We ran r²SCAN on the (11-20) surface of Zn2TeSe (space group R3m) and found that its surface formation energy is 0.3 J m⁻².
When triclinic Tl2SiSe3 (space group P-1, #2) is calculated with G0W0 from r²SCAN (with r²SCAN's spin-orbit coupling added), the computed direct QP gap (G₀W₀+SOC) is 2.59 eV and the lowest direct bandgap relative to the fundamental bandgap (one-shot GW with spin-orbit interaction) is 0.10 eV.
When tetragonal ordered Mg0.5Zn0.5S (space group I-42d, #122) is calculated with r²SCAN, the formation energy is -1.3 eV per atom.
When cubic Zr-Ta-Co compound ZrTaCo4 (311) (space group F-43m, #216) is calculated with r²SCAN, the surface formation energy is 2.5 J m⁻².